Simulation summary

product complex of the gas-phase reaction Hf(CH3)2Cp2 + Si(OH)3(Si(OH)3) → Hf(Si(OH)3)(CH3)Cp2 + Si(OH)3(CH3), singlet; second reactant: a molecular model of an oxygen vacancy, which is an Si-Si bond; surface modeled: silica | r2SCAN-D4//ωB97X-D3(BJ) (remark: not checked against measurements) | H − H(separated reactants) at 298 K: -97.1 kJ/mol
W(110), with half a layer of O in threefold hollows (2×1), after adsorbing 10.6 Cl per nm², 1.13 nm² cell | r2SCAN+rVV10 (remark: a rebuilt layer, which a real surface needn't reach) | avg. Bader partial charge, added Cl on 1 W: -0.48 e | mean Cl-W bond distance for added Cl coordinated to 1 W: 2.318 Å
F-43m CdTe containing 4.5×10²⁰ cm⁻³ of Br_Te defects (3.12% of Te sites), periodic doping, neutral charge state, lattice vectors held at pristine r2SCAN+rVV10 values, SOC off | HSE06 on r2SCAN geometries (remark: not checked against measurements) | free-electron count per dopant: 1 | calculated energy gap of the pure host crystal: 1.543 eV
InP (space group F-43m), O on P's site at the P core of the 90° Shockley partial, Burgers vector 1/6⟨112⟩, line along ⟨110⟩, glide plane (111), core structure: glide set, with the double-period reconstruction, one defect per 16.7 Å of line | r²SCAN | d<sub>NN</sub>(O), bulk, q = +1: 2.35 Å | Lowdin charge of O, bulk defect in charge state +1: -0.72 e
hydrogen interstitial near the interface between orthorhombic HfO<sub>2</sub>(100) and amorphous SiO<sub>2</sub>, o-HfO<sub>2</sub>, d = 4.0 Å from interface 2, coordinated by 1 O for q = +1 and by 3 Hf for q = -1 | TASK (remark: one site in one model; a metastable level in HSE06; the H stays a proton, with its electrons on the stack's own atoms; the same calculation in HSE06 missed its lab check) | trap energy above the o-HfO<sub>2</sub> valence band maximum, +1/0 transition: 4.94 eV | trap energy above the o-HfO<sub>2</sub> valence band maximum, 0/-1 transition: 2.18 eV
vanadium (V) (space group Im-3m), tensile loading in the [111] direction, uniaxial stress state | r²SCAN (remark: past the first instability in r2SCAN) | deformation energy ΔE at 27.5% strain in tension: 246.3 meV atom⁻¹ | deformation energy ΔE at 30% strain in tension: 297.8 meV atom⁻¹ | deformation energy ΔE at 32.5% strain in tension: 352.0 meV atom⁻¹ | deformation energy ΔE at 35% strain in tension: 408.3 meV atom⁻¹ | deformation energy ΔE at 37.5% strain in tension: 465.7 meV atom⁻¹ | deformation energy ΔE at 40% strain in tension: 523.0 meV atom⁻¹
hafnium carbide (HfC) (space group Fm-3m), vacancy-mediated Os diffusion, occupying the Hf lattice site, associated with a missing Hf atom | optB86b-vdW on r2SCAN geometries (remark: not checked against measurements) | E<sub>b</sub>(solute–vacancy), with E<sub>b</sub> > 0 for attraction: 1.37 eV
clean (110) surface of molybdenum, C atom (bonded to H and 2 C, and to Mo of the surface; C-C 1.49 Å, C-surface Mo 2.09 Å; one of 2 alike) of intact adsorbed Mo(C6H6)2, surface coverage 0.89 nm⁻² | r2SCAN ΔSCF on r2SCAN+rVV10 geometries (remark: its lab check passed, but had no case like this; partly dissociated, with a bond stretched by over 18%) | C 1s binding energy (referenced to the Fermi level, calibrated to one measured line): 283.80 eV
SiH<sub>2</sub>Cl<sub>2</sub> adsorbed on a silicon-terminated C54 TiSi<sub>2</sub>(111) surface already carrying 10.3 CH<sub>3</sub> per square nanometer, lateral cell area: 1.36 nm² | rev-vdW-DF2 (remark: this method missed its lab check on clean surfaces; the surface itself rearranges; the layer rearranges into a lower form than its reference; an adsorbed state may be short-lived; the layer has a lower arrangement that the search missed; may include a further rebuilding of the surface; it binds differently on the clean surface) | change in adsorption energy relative to the clean surface (positive = weaker binding): 0.19 eV
amorphous phase of La<sub>2</sub>Hf<sub>2</sub>O<sub>7</sub>, reaction La-O + HF → La-F + H-O of one molecule with one La-O bond, attack at La in 8-fold O coordination, breaking a typical 2.55 Å bond to O, which has 1 Hf and 3 La nearest neighbors and bond angles of 90°, 102° and 103° with that bond | PBE0-D3(BJ) on r2SCAN+rVV10 geometries (remark: a learned potential made the glass; the molecule falls apart with no barrier; the attacked bond doesn't fully break) | calculated Γ-point electronic gap of the cell in the reaction's final state: 6.08 eV
the reaction SiH2I2* → SiH2I* + I* on Si-terminated NbSi2(10-12) precovered with 9.1 Cl per nm², 1.53 nm² cell | RPBE//rev-vdW-DF2 (remark: the layer has a lower arrangement that the search missed; the surface itself rearranges; counts from the reactant's rearranged layer; the top may be too high, as its layer is in a higher form than the reactant's; the search may have missed a lower arrangement of the layer; may include a further rebuilding of the surface; it binds differently on the clean surface) | transition-state energy relative to that on the clean surface, both referenced to the gas phase: 4.61 eV
a shorted capacitor of polar (Pca21) Hf0.5Zr0.5O2 (111) between Pt(111) electrodes, 6 cation planes thick, ordered alloy, fcc Pt strained to fit the film, abrupt single-domain model, polarization counted from cubic fluorite, with 1/2 O added and 1/2 H added for each outermost cation at its top interface, polarized away from the top interface, at the interface that the polarization points away from | r2SCAN+rVV10 (remark: not checked against measurements; an electrode reconstructed) | maximum O–cation rumpling at the film's termination (positive for O outward): 2.04 Å
gaseous AlCl(NMe2), name: chloro(dimethylamido)aluminium | binary-encounter-Bethe (BEB) theory on G0W0 levels//ωB97X-D3(BJ) (remark: not checked against measurements) | incident electron energy at maximum ionization cross section: 68 eV
amorphous In-Ga-Zn oxide (In:Ga:Zn = 5:1:6), O atom (bonded to 2 In and 1 Zn; to 2 In and 2 Zn without the defect; 2.60 Å from the defect) at interstitial H (charge -1; as H on metal; nearest metals Zn at 1.6 Å, In at 2.0 Å, Zn at 2.4 Å, Zn at 2.6 Å and Zn at 3.2 Å) | LAK on r2SCAN geometries (remark: such values missed their lab check; a learned potential made the glass; usually not the lowest form at this charge; includes a lasting rearrangement of the glass) | oxygen-17 quadrupolar coupling C_Q: 3.68 MHz
gaseous ScHCl2, name: dichlorohydridoscandium | binary-encounter-Bethe (BEB) theory on G0W0 levels//ωB97X-D3(BJ) (remark: not checked against measurements) | peak total electron-impact ionisation cross-section: 11.0 Å² | incident electron energy at maximum ionization cross section: 68 eV
cubic zinc blende Al<sub>0.75</sub>Sc<sub>0.25</sub>N with P replacing 4.17% of the anions, fully relaxed, single Al<sub>36</sub>Sc<sub>12</sub>P<sub>2</sub>N<sub>46</sub> SQS | r²SCAN (remark: not checked against measurements) | lattice parameter a: 4.539 Å